Simulation summary

According to DFT-PBEsol, SrFCl [#194] has a density ρ of 3.898 g/cc, an average distance from each atom to its closest neighbor of 2.634 angstrom, a lattice constant a of 4.119 angstrom, a cell length c of 8.237 angstrom and a mean Cl-site bond distance (CN = 12) of 3.146 angstrom.